First-principles data

We ran HSE06 on the Ag8Al (100) surface (I4/mmm) (17.1 Å thick film) and found that its E_vac − E_F is 4.04 eV. When a Sb atom occupying a Se lattice site in Sr2Fe3O3Se2 (Pbam) (1-in-8 replacement) is calculated with MS1, the electronic density of states near the Fermi level (within about 0.4 eV) is 0.192 states/eV per atom, the spin polarization near E_F is 12.58 %, the total spin magnetic moment of the cell is 45 μ_B and the largest atomic spin magnetic moment is 3.543 μ_B. We ran LDA on UMn4P2 (P42/mnm) (remark: without LO-TO splitting) and found that its ω_max(Γ) is 448 1/cm. When a Ge atom occupying a Mg lattice site in calcium titanate-type MgAl2O4 (1-in-6 replacement) is calculated with LDA (remark: doubtful: it includes the strain energy of another functional's geometry), the substitutional energy is 5.21 eV.